DFT results

We ran r2SCAN+rVV10 on Nd-doped anatase TiO2 with 2 Nd substituting for Ti and 1 oxygen vacancy per 8 formula units (lowest arrangement found, stress-free) (remark: this method missed its lab check; the rutile cell is partly reconstructed; the anatase cell is probably only metastable; the anatase cell is partly reconstructed; these methods wrongly put other TiO2 phases below rutile) and found that its E − E_rutile is -129.1 meV per formula unit.
We ran HSE06 on r2SCAN+rVV10 geometries on (La, F)-codoped TiO2 in the α-PbO2 structure (1 La_Ti + 1 F_O in 8 f.u.) (lowest arrangement found, stress-free) (remark: the same calculation in r2SCAN+rVV10 missed its lab check; the rutile cell is partly reconstructed; the α-PbO2-type cell is partly reconstructed; these methods wrongly put other TiO2 phases below rutile; the α-PbO2-type cell's phonons weren't tested) and found that its E − E_rutile is 48.2 meV per formula unit.
When anatase TiO2 with 1 Bi for Ti and 1 interstitial H in 8 formula units (lowest arrangement found, stress-free) is calculated with PBEsol (remark: the same calculation in r2SCAN+rVV10 missed its lab check; these methods wrongly put other TiO2 phases below rutile), the E − E_rutile is -47.5 meV per formula unit.
When α-PbO2-type TiO2 with 1 Y for Ti and 1 P for Ti in 8 formula units (lowest arrangement found, stress-free) is calculated with LDA (remark: the same calculation in r2SCAN+rVV10 missed its lab check; the α-PbO2-type cell is partly reconstructed; these methods wrongly put other TiO2 phases below rutile; the α-PbO2-type cell's phonons weren't tested), the E − E_rutile is -64.6 meV per formula unit.
When brookite-phase TiO2 with 2 gallium substituted for titanium and 1 oxygen vacancy for every 8 formula units (lowest arrangement found, stress-free) is calculated with PBEsol (remark: the same calculation in r2SCAN+rVV10 missed its lab check; these methods wrongly put other TiO2 phases below rutile; the brookite cell's phonons weren't tested), the E − E_rutile is -41.9 meV per formula unit.
When Ba-doped anatase TiO2 with 1 Ba substituting for Ti and 1 oxygen vacancy per 8 formula units (lowest arrangement found, stress-free) is calculated with r2SCAN+rVV10 (remark: this method missed its lab check; the rutile cell is partly reconstructed; the anatase cell is probably only metastable; the anatase cell is partly reconstructed; these methods wrongly put other TiO2 phases below rutile), the E − E_rutile is -97.4 meV per formula unit.
When α-PbO2-type TiO2 with 2 Sc for Ti and 2 F for O in 8 formula units (lowest arrangement found, stress-free) is calculated with LDA (remark: the same calculation in r2SCAN+rVV10 missed its lab check; these methods wrongly put other TiO2 phases below rutile; the α-PbO2-type cell's phonons weren't tested), the E − E_rutile is -34.4 meV per formula unit.
We ran HSE06 on r2SCAN+rVV10 geometries on brookite TiO2 with 1 Ti replaced by Hf in a cell of 16 formula units (stress-free) (remark: the same calculation in r2SCAN+rVV10 missed its lab check; these methods wrongly put other TiO2 phases below rutile; the brookite cell's phonons weren't tested) and found that its E − E_rutile is -44.6 meV per formula unit.
We ran HSE06 on r2SCAN+rVV10 geometries on the 8-formula-unit anatase TiO2 cell containing 1 Pb_Ti and 2 F_O (lowest arrangement found, stress-free) (remark: the same calculation in r2SCAN+rVV10 missed its lab check; these methods wrongly put other TiO2 phases below rutile) and found that its E − E_rutile is -167.3 meV per formula unit.
We ran PBEsol on the 8-formula-unit anatase TiO2 cell containing 1 In_Ti and 1 F_O (lowest arrangement found, stress-free) (remark: the same calculation in r2SCAN+rVV10 missed its lab check; these methods wrongly put other TiO2 phases below rutile) and found that its E − E_rutile is -24.6 meV per formula unit.
We ran HSE06 on r2SCAN+rVV10 geometries on the 8-formula-unit anatase TiO2 cell containing 1 In_Ti and 1 Cl_O (lowest arrangement found, stress-free) (remark: the same calculation in r2SCAN+rVV10 missed its lab check; functionals give different forms of the anatase cell; these methods wrongly put other TiO2 phases below rutile) and found that its E − E_rutile is 11.5 meV per formula unit.
When Ca-doped anatase TiO2 with 1 Ca substituting for Ti and 1 oxygen vacancy per 16 formula units (lowest arrangement found, stress-free) is calculated with LDA (remark: the same calculation in r2SCAN+rVV10 missed its lab check; the rutile cell can't hold a distortion that may lower it; these methods wrongly put other TiO2 phases below rutile), the E − E_rutile is -57.1 meV per formula unit.
We ran HSE06 on r2SCAN+rVV10 geometries on La-doped anatase TiO2 with 2 La substituting for Ti and 1 oxygen vacancy per 8 formula units (lowest arrangement found, stress-free) (remark: the same calculation in r2SCAN+rVV10 missed its lab check; the rutile cell is probably only metastable; the rutile cell is partly reconstructed; the anatase cell is probably only metastable; the anatase cell is partly reconstructed; these methods wrongly put other TiO2 phases below rutile) and found that its E − E_rutile is -161.5 meV per formula unit.
When (Al, Li) co-doped anatase TiO2 (2 Al_Ti + 2 Li_i in 8 f.u.) (lowest arrangement found, stress-free) is calculated with r2SCAN+rVV10 (remark: this method missed its lab check; these methods wrongly put other TiO2 phases below rutile), the E − E_rutile is -66.3 meV per formula unit.
When anatase TiO2 with 1 Bi for Ti and 1 Ta for Ti in 8 formula units (lowest arrangement found, stress-free) is calculated with r2SCAN+rVV10 (remark: this method missed its lab check; these methods wrongly put other TiO2 phases below rutile), the E − E_rutile is -27.8 meV per formula unit.
When anatase TiO2 with 2 Er for Ti and 1 O vacancy in 8 formula units (lowest arrangement found, stress-free) is calculated with HSE06 on r2SCAN+rVV10 geometries (remark: the same calculation in r2SCAN+rVV10 missed its lab check; the anatase cell is probably only metastable; the anatase cell is partly reconstructed; these methods wrongly put other TiO2 phases below rutile), the E − E_rutile is -83.6 meV per formula unit.
We ran HSE06 on r2SCAN+rVV10 geometries on Sn-substituted anatase TiO2 (2 Sn on Ti sites per 8 formula units) (one quasi-random cell, stress-free) (remark: the same calculation in r2SCAN+rVV10 missed its lab check; these methods wrongly put other TiO2 phases below rutile) and found that its E − E_rutile is -39.0 meV per formula unit.
We ran r2SCAN+rVV10 on Ce-substituted anatase TiO2 (3 Ce on Ti sites per 8 formula units) (one quasi-random cell, stress-free) (remark: this method missed its lab check; the anatase cell is probably only metastable; the anatase cell is partly reconstructed; functionals give different forms of the anatase cell; these methods wrongly put other TiO2 phases below rutile) and found that its E − E_rutile is -187.6 meV per formula unit.
We ran r2SCAN+rVV10 on anatase GeO2 (stress-free) (remark: this method missed its lab check) and found that its E − E_rutile is 294.3 meV per formula unit.
We ran HSE06 on r2SCAN+rVV10 geometries on brookite TiO2 with 4 Al for Ti and 4 Ta for Ti in 8 formula units (lowest arrangement found, stress-free) (remark: the same calculation in r2SCAN+rVV10 missed its lab check; these methods wrongly put other TiO2 phases below rutile; the brookite cell's phonons weren't tested) and found that its E − E_rutile is -34.2 meV per formula unit.
We ran HSE06 on r2SCAN+rVV10 geometries on anatase-phase TiO2 in which 1 Er and 1 Ta replace Ti atoms in a cell of 8 formula units (lowest arrangement found, stress-free) (remark: the same calculation in r2SCAN+rVV10 missed its lab check; these methods wrongly put other TiO2 phases below rutile) and found that its E − E_rutile is -94.7 meV per formula unit.
We ran LDA on α-PbO2-type TiO2 with 2 Al for Ti and 2 Cl for O in 8 formula units (lowest arrangement found, stress-free) (remark: the same calculation in r2SCAN+rVV10 missed its lab check; the α-PbO2-type cell is partly reconstructed; these methods wrongly put other TiO2 phases below rutile; the α-PbO2-type cell's phonons weren't tested) and found that its E − E_rutile is -34.5 meV per formula unit.
We ran PBEsol on brookite TiO2 with 4 Ti replaced by Te in a cell of 8 formula units (one quasi-random cell, stress-free) (remark: the same calculation in r2SCAN+rVV10 missed its lab check; functionals give different forms of the rutile cell; these methods wrongly put other TiO2 phases below rutile; the brookite cell's phonons weren't tested) and found that its E − E_rutile is -143.1 meV per formula unit.
We ran r2SCAN+rVV10 on an α-PbO2-type TiO2 supercell of 16 formula units with 1 Ti replaced by Ca and another 2 by Ta (lowest arrangement found, stress-free) (remark: this method missed its lab check; the rutile cell can't hold a distortion that may lower it; these methods wrongly put other TiO2 phases below rutile; the α-PbO2-type cell's phonons weren't tested) and found that its E − E_rutile is -42.4 meV per formula unit.